Computed values

cubic ordered BeSe₀.₂₅S₀.₇₅ (space group P4̄3m) by optB88-vdW → mixing enthalpy with respect to F4̄3m BeSe and F4̄3m BeS 12.31 meV/atom
MoSeTe, sheet by HSE06@PBE (remark: doubtful) → ionization potential 5.60 eV
α-copper indium diselenide, (110)-oriented surface, t_film = 12.2 Å by GGA-PBEsol → avg. NN distance rNN 2.419 angstrom, z_max − z_min of the slab's atomic positions 10.71 angstrom, shortest interatomic distance 2.310 angstrom
InGaAlAs₃, (101̄0)-cut slab, approximately 7 Å thick, indexed in the ordered unit cell, with Sb on the outermost As sites by r²SCAN → ionization potential 4.20 eV
B31 nickel monosilicide, (001)-oriented surface, t_film = 8.4 Å by LDA (remark: doubtful: it includes the strain energy of another functional's geometry) → γ_surf 2.39 J m⁻²
Na3W5 (space group R32) by GGA-PBE → ρ 10.93 g/cm³, avg. NN distance rNN 2.610 angstrom, a 7.818 angstrom, lattice constant c 8.511 angstrom, Na–neighbour distance averaged over the 12 closest atoms 3.075 angstrom, W–neighbour distance averaged over the 12 closest atoms 2.998 angstrom
hexagonal CrMo₃C₂N₂ (space group P6̄m2), (112̄0)-oriented surface, t_film = 5.6 Å by GGA-PBEsol (remark: doubtful) → avg. NN distance rNN 2.002 angstrom, z_max − z_min of the slab's atomic positions 4.153 angstrom, shortest interatomic distance 1.871 angstrom
HfZrV2S3Se5, sheet by r²SCAN → work function 5.64 eV
α-Sn (space group Fd-3m), (110) surface, 11.6 Å film, hydrogen-capped by SevenNet-0 (machine-learned potential) → γ (relative to bulk and molecular H₂) 0.355 J m⁻²
cubic ordered LiZnAs₀.₂₅P₀.₇₅ (space group P4̄3m) by r²SCAN → enthalpy of formation -0.64 eV atom⁻¹
rocksalt lanthanum antimonide by r²SCAN → a 6.561 angstrom; vs measured: a = 6.48 Å (NaCl type (B1))
WMo3 (space group Cmmm) by GGA-PBEsol → mean density of states in a window of roughly ±0.4 eV centred on EF 0.611 states/eV per atom
hexagonal ordered W₀.₂₅Mo₀.₇₅N (space group P6̄m2), S substitutional on N (next to 3 Mo and 3 W), S doping level: 25% by r²SCAN → mean density of states in a window of roughly ±0.4 eV centred on EF 0.523 states/eV per atom
Mg4AsCl5 (space group P-62m) by LDA → C44 12.47 GPa, Poisson's ratio νH in the Hill approximation 0.395
monoclinic ordered Si₀.₅Ge₀.₅ (space group C2/c), neutral Ge-on-Si antisite defect, 64-atom simulation cell, Si-rich chemical potentials by PET-OMat-S (machine-learned potential) → formation energy -0.01 eV
In8PAs7 (space group R3), neutral P-on-As antisite (site 2 of 3), 32-atom cell, from the pure elements by SevenNet-l3i5 (machine-learned potential) → formation energy 0.06 eV
orthorhombic ordered Ge₀.₅Si₀.₅O₂ (space group Pmn2₁), (100)-oriented surface, t_film = 7.0 Å by HSE06@PBE → computed energy band gap 2.83 eV
monoclinic MnCo₂O₆ (space group C2/m), two-dimensional (2D) nanosheet, number of layers: 1 by PBE+D3(BJ) → mean density of states in a window of roughly ±0.2 eV centred on EF 0.735 states/eV per atom, spin polarization around the Fermi energy -53.00 %, largest local spin magnetic moment μ_spin 2.692 μ_B
rhombohedral ordered PbS₀.₂₅Se₀.₂₅Te₀.₅ (space group R3m) by LDA → bulk modulus B0 54 GPa
wurtzite CuCl (space group P63mc), (11-20) surface, 5.6 Å film by GGA-PBEsol → EA 3.42 eV
trigonal Ge₅Si₇ (space group P3m1), P substitutional on Si (site 6 of 7), 1 of 21 replaced by revPBE (remark: doubtful: it includes the strain energy of another functional's geometry) → substitution energy 0.52 eV
ScCu2N2I (space group P-6m2) by GGA-PBEsol → mean density of states in a window of roughly ±0.4 eV centred on EF 0.723 states/eV per atom
triclinic Re₃Se₄Cl (space group P1̄), two-dimensional (2D) nanosheet, number of layers: 1 by HSE06@PBE → computed Eg (direct) 2.108 eV
Hf3CN2 (space group P2/m), H substituting for N (site 1 of 3), 1 in 8 by GGA-PBEsol → substitution energy 2.80 eV
orthorhombic BiNbTe₄ (space group Pmn2₁), (100)-oriented surface, t_film = 5.7 Å by GGA-PBEsol → avg. NN distance rNN 2.737 angstrom, z_max − z_min of the slab's atomic positions 4.812 angstrom, shortest interatomic distance 2.603 angstrom
rocksalt cesium chloride (space group Fm3̄m), S substitutional on Cl, 1 of 16 replaced by GGA-PBEsol → total spin magnetic moment of the cell 1 μ_B, largest local spin magnetic moment μ_spin 0.431 μ_B
monoclinic Sn₃PtSe₈ (space group C2/m), two-dimensional (2D) nanosheet, number of layers: 1 by vdW-DF-cx → EA 4.98 eV
Ti2CN (space group Pmmn), (010) surface, 4.2 Å film by GGA-PBEsol → work function 3.18 eV
CrB (space group Cmcm), (001) surface, 4.3 Å film by GGA-PBEsol → magnetization M 0.30 μB/atom
rock-salt NaCl (space group Fm-3m) by TPSS → bulk modulus B0 21 GPa; vs measured: bulk modulus = 24.9 GPa (single crystal, adiabatic, ultrasonic)
Mg6Zn5In (space group Imm2) by GGA-PBE → atomic volume 19.9 Å^3/atom
rhombohedral manganese(II) oxide (space group R3̄m), Cl substitutional on O, 1 of 14 replaced by LAK (remark: doubtful) → total spin magnetic moment of the cell 0.002 μ_B, largest local spin magnetic moment μ_spin 4.459 μ_B